Computed values

formula	symmetry	system	functional	remark	result
Cl⁺ + Ba + 2e⁻ channel in the electron ionization of gas-phase BaCl	-	-	r2SCAN-D4//ωB97X-D3(BJ)	not checked against measurements	reaction threshold energy from thermochemistry at 0 K 18.07 eV
reaction MoOCl4(g) + 6 SiHCl3(g) + H2(g) → MoSi2(s) + 4 SiCl4(g) + 6 HCl(g) + H2O(g)	-	-	RPBE//rev-vdW-DF2	this method missed its lab check, putting depositions too far uphill	E_elec(products) − E_elec(reactants) 1.13 eV; free energy of reaction, ΔGr, at 200 °C and a partial pressure of 1 bar for each gas -0.29 eV; free energy of reaction, ΔGr, at 300 °C and a partial pressure of 1 bar for each gas -0.60 eV; free energy of reaction, ΔGr, at 400 °C and a partial pressure of 1 bar for each gas -0.91 eV
(101) face of alpha-cristobalite SiO2 carrying 4.9 hydroxyls per square nanometre as single silanols	-	N atom (in a molecule with no bond to the surface; bonded to 2 C and Si; accepting an H bond from O) of intact adsorbed trimethyl(pyrrolidino)silane, at a coverage of 0.61/nm²	HSE06 ΔSCF on r2SCAN+rVV10 geometries	not checked against measurements	core-level N 1s binding-energy shift (relative to N bonded to 2 C and Si in gaseous SiMe3(NC4H8)) 0.80 eV
(10-10) surface of fluorinated wurtzite-type ZnO, 11.9 F atoms/nm²	-	reaction Zn(SCH3)2* → Zn vacancy + Zn(SCH3)2(g) at a top Zn atom (originally bonded to 4 F and 1 O), A = 1.34 nm² per surface cell	rev-vdW-DF2//r2SCAN+rVV10	not checked against measurements; the surface is metastable, as it has a lower form	desorption energy of the etching product 2.78 eV
cerium-doped HfO2 in the polar Pca2_1 phase, Ce on 3.12% of cation sites	-	fully relaxed, one Hf31CeO64 special quasirandom structure (SQS), single-domain, x_1 along the long axis and x_3 along P, with P referenced to fluorite	r2SCAN+rVV10	-	clamped-ion piezoelectric constant e33 0.63 C/m2; internal-strain contribution to the piezoelectric constant e33 -2.08 C/m2; elastic constant C33 without internal-strain relaxation 450 GPa
pristine Cu(111)	-	reaction HfCp(NMe2)3 → Hf(C5H5)(NMe2)2* + NMe2* (HfCp(NMe2)3 = (cyclopentadienyl)tris(dimethylamido)hafnium) at a full inhibitor layer of 1,3-dimethylimidazol-2-ylidene (bound by IMe → C5H7N2* + ½ H2; 3.4 per nm²), less one molecule per cell,, in-plane cell area 1.48 nm², pressure of the gas 10 Pa	transition-state theory on rev-vdW-DF2//r2SCAN+rVV10	not checked against measurements; the inhibitors move aside, over an unknown barrier; the product can fall back, so it assumes a further step that takes 1 s; with estimated vibrations	log10 of the site-normalized net reaction rate in s⁻¹ at 150 °C, with competing channels neglected -37.1; log10 of the site-normalized net reaction rate in s⁻¹ at 250 °C, with competing channels neglected -33.3; log10 of the site-normalized net reaction rate in s⁻¹ at 350 °C, with competing channels neglected -30.7
orthorhombic Hf0.5Zr0.5O2 between W(001) electrodes with 6.0 more O per nm²	-	W atom (bonded to 1 O at 2.02 Å and 9 W at 2.57 to 3.42 Å; in the electrode's outer plane that the polarization points towards) in a stack	DFT (r2SCAN)	one small model of the interface; the stack has a lower, rebuilt form	topological (Bader) charge of W in the ground state 0.36 e
PtAl2	Fm-3m	one N atom captured by the Al monovacancy, N adjacent to 4 Al, after one lattice Pt hops into the Al vacancy, counting the cost of creating the vacancy, NH3 as N source with H2 evolved, pure Al as sink for the removed atom	DFT (r2SCAN)	not checked against measurements	solution energy without ZPE correction 3.69 eV; E_sol (with ZPE) 3.26 eV
conversion of surface-bound MoO2Cl2 and BH2 into surface-bound MoO2Cl and BH2Cl on Mo(321)	-	-	r2SCAN+rVV10//rev-vdW-DF2	the same calculation in rev-vdW-DF2 missed its lab check; only an estimate, as no saddle converged; further bonds break past the saddle	Ea relative to separately adsorbed reactants 1.72 eV
CaPt5	P6/mmm	-	DFT (PBEsol)	not checked against measurements	product of bulk resistivity and electron mean free path for current along a, with constant mean free path 14.0 ×10⁻¹⁶ Ω m²; ρ₀λ product along c (constant mean free path approximation) 8.46 ×10⁻¹⁶ Ω m²; (ρ₀λ)_avg, average over transport directions, constant mean free path 11.5 ×10⁻¹⁶ Ω m²
Ir(111)-(2×2) with 0.25 ML of O in fcc sites	-	surface Ir atom (bonded to 9 Ir, and to C of the adsorbate; 1.0 Å below the adsorbate-free surface's top heavy atom) beside reacted W(CO)6 (split into C4O4W (on Ir and O) and 2 × CO (on Ir)), at a coverage of 0.98/nm²	r2SCAN ΔSCF on r2SCAN+rVV10 geometries	its lab check passed, but had no case like this; other products may be lower	EB(Ir 4f7/2) (EF = 0, calibrated to one experimental line) 60.53 eV; binding energy offset of the iridium 4f7/2 photoemission peak from the substrate's own peak -0.28 eV; Ir 4f7/2 BE shift from the substrate line (initial-state part only) -0.51 eV; Ir 4f7/2 core-level shift from the substrate line (final-state part only) 0.23 eV
decomposition of surface-bound C2H6 to surface-bound C2H5 and hydrogen adatom on Pt(111)	-	-	harmonic transition-state theory on RPBE//rev-vdW-DF2	-	log10(k_rev/s⁻¹) at 300 °C, per site at unit coverages 6.4; log10 γ at 300 °C, γ = reaction probability per gas-surface collision -11.2
monoclinic HfO2	P21/c	As on O's site, on the O site with 3 Hf neighbours at a mean 2.08 Å, net spin 1 μB at charge 0 and 0 μB at charge -1	HISS	one charge is never the lowest (negative U)	mass-weighted atomic displacement between the relaxed 0 and -1 charge states 2.41 amu^½ Å; max. atomic displacement, 0/-1 0.15 Å
layered hexagonal (held flat) AlN with Lu on 33.3% of the cation sites	-	clamped to the wurtzite phase's (0001) plane at -1% biaxial strain, one quasi-random Al32Lu16N48 cell	DFT-LDA	not checked against measurements	film energy relative to the wurtzite-type film 353.6 meV per formula unit
B-Nb2O5	C2/c	Al at an interstitial site (Al_i), chemical potentials referenced to the elemental phases	rev-vdW-DF2 with HSE06 band edges	a lower state may be missing; not checked against measurements	defect formation enthalpy with the Fermi energy at midgap -6.33 eV; preferred defect charge q with the electron chemical potential at mid-gap 3 e
Si–O bond cleavage in Si(OSiH3)3-OH (SiO2 cluster model) by two HF molecules in aqueous solution	-	1 M pre-complexed etchant, +3 explicit H2O, associative route	ωB97M-V/SMD//B3LYP-D4	this method missed its lab check	electronic energy of the product complex relative to the isolated reactants -56.0 kJ/mol
dissociative (e,2e) reaction of gas-phase WO2Br2 leading to neutral WO2Br and the Br⁺ ion	-	-	ωB97M-V//ωB97X-D3(BJ)	not checked against measurements	reaction threshold energy from thermochemistry at 0 K 15.53 eV
clean (100) surface of silicon with p(2×2) ordering of buckled dimers	-	O atom (bonded to H and C) of intact adsorbed CF3COOH, at a coverage of 0.85/nm²	PBEsol ΔSCF on r2SCAN+rVV10 geometries	at best metastable, as a reacted form is lower	O 1s core ionization energy (relative to the vacuum level of the surface with no adsorbate, calibrated using one experimental peak) 538.00 eV
TaN	P-6m2	WC-type, (10-10)[-12-10] shear, other stress components relaxed	DFT (PBEsol)	not checked against measurements	shear strain (engineering) at peak stress 28 %
wurtzite AlN	-	Mg on the Al site (MgAl), spin-1/2 defect with charge 0 in a roughly C_3v configuration	r2SCAN on HSE06 geometries	-	total aluminum spin population -0.01 electrons; total magnesium spin population 0.02 electrons; total nitrogen spin population 0.99 electrons
the gas-phase dissociative electron attachment e⁻ + CHF2I → CHFI + F⁻	-	-	r2SCAN-D4//ωB97X-D3(BJ)	not checked against measurements	reaction threshold energy from thermochemistry at 0 K 1.55 eV
amorphous InGaZnO4	-	O atom (bonded to 1 In and 3 Zn; to 1 Ga and 3 Zn without the defect; 3.41 Å from the defect) at interstitial H (charge -1; as a hydroxyl; nearest metals Ga at 2.2 Å, Zn at 2.3 Å, Ga at 2.7 Å, Ga at 2.7 Å and In at 3.0 Å)	LAK on r2SCAN geometries	such values missed their lab check; a learned potential made the glass; metals trap two of the electrons, and in HSE06 such forms are almost never as stable as charge +1	¹⁷O quadrupole coupling constant (C_Q) -2.70 MHz
CHFC + F dissociation channel of the isolated CHF=CF molecule	-	parent molecule: 1,2-difluorovinyl radical	B2GP-PLYP-D3(BJ)//ωB97X-D3(BJ)	not checked against measurements	0 K bond dissociation energy 4.36 eV
isolated Fe⁰–Ir⁰ atom pair	-	lowest electronic state found, relative to the separated-atom limit	scalar-relativistic ωB97M-V	not checked against measurements; lacks spin-orbit coupling, which matters here	V(r = 1.6 Å) 4.897 eV; V(r = 1.8 Å) 0.205 eV; V(r = 2 Å) -1.570 eV
the reaction cyclo[C(C(C)(CH))CHCHC(CH2)CHCH]* + O* → cyclo[C(C(C)2)CHCHC(CH2)CHCH]* + OH* on Ru(0001)	-	-	harmonic transition-state theory on rev-vdW-DF2	this method missed its lab check on barriers	log10 of the forward rate constant in s⁻¹ at 200 °C, per site at unit coverages -2.1; log10 of the forward rate constant in s⁻¹ at 300 °C, per site at unit coverages 0.7; log10 of the forward rate constant in s⁻¹ at 400 °C, per site at unit coverages 2.6; log10(k_rev/s⁻¹) at 300 °C, per site at unit coverages 5.5
In at the Cu/TiN coincidence phase boundary with (111) planes facing each other and Ti-terminated TiN	-	A = 0.66 nm² per solute, coincidence lattice of 4:3 surface meshes, azimuthal rotation 30°, TiN strained by -2.4% and -2.4%	DFT (PBEsol)	the same calculation in r2SCAN missed its lab check; an idealized interface, with no sites tried inside the TiN; the conductor would break within itself first	ΔW_sep per solute atom (Rice-Wang), solute on the TiN fracture surface, negative for embrittlement -0.66 eV
the aqueous equilibrium [Sc(H2O)7]³⁺ + C2H4O7P2⁴⁻ ⇌ [Sc(C2H5O7P2)(OH)(H2O)3]⁻ + 3 H2O	-	ligand, in any protonation state: 1-hydroxyethane-1,1-diphosphonate	PBE0-D3(BJ)/SMD//B3LYP-D4 with 12 explicit outer waters	the same calculation in ωB97M-V/SMD missed its lab check; the method's mean absolute error on like measurements is 2.2 log units	log10 of the association constant at 25 °C 26.4
wurtzite GaN	-	W at an interstitial site (W_i), charge +3, spin 1/2, about Cs symmetry, nucleus: Ga with 4 N at 1.86 to 2.12 Å and 1 Ga at 2.48 Å, 3.29 Å from the atom with the most spin, mean of 2 alike	DD-PBE0 on HSE06 geometries	-	⁶⁹Ga nuclear quadrupole coupling eQV_zz/h -40.3 MHz; net spin within the atom's Voronoi cell 0.008 electrons
α-Al2O3	-	Ge–vacancy defect pair (GeAl–VO), charge 0, spin 1/2, about C1 symmetry, nucleus: O with 3 Al at 1.81 to 1.92 Å, 2.31 Å from the atom with the most spin	r2SCAN on HSE06 geometries	in a test radical the isotropic part was over 25% off the all-electron value	¹⁷O hyperfine coupling (Axx + Ayy + Azz)/3 -35.8 MHz; ¹⁷O dipolar hyperfine coupling T (A∥ = a_iso + 2T) -6.49 MHz
face-centered cubic Al	-	substitutional Ru atom (RuAl)	DFT (r2SCAN)	the same calculation in PBEsol missed its lab check	relaxation volume -7.8 Å³; dE_f/dε for biaxial strain in the (111) plane, tension positive 53 meV/%; formation energy change per unit tensile strain under [100] uniaxial stress 15 meV/%
RuCp2 adsorbed on β-Si3N4(0001) with 6.0 OH and 6.0 NH per nm²	-	0.67 intact molecules per nm²	RPA@PBEsol//r2SCAN+rVV10	not checked against measurements; the surface is metastable, as it has a lower form	ΔE_ads (negative means binding) -0.45 eV
bare Rh(111) surface	-	C atom (in C2H6In; bonded to 3 H and In; one of 2 alike) of the adsorbed product of the step InMe3 → InMe2* + Me*, at a coverage of 1.01/nm²	r2SCAN ΔSCF on r2SCAN+rVV10 geometries	its lab check passed, but had no case like this; the product may have lower forms	EB(C 1s) (EF = 0, calibrated to one experimental line) 282.80 eV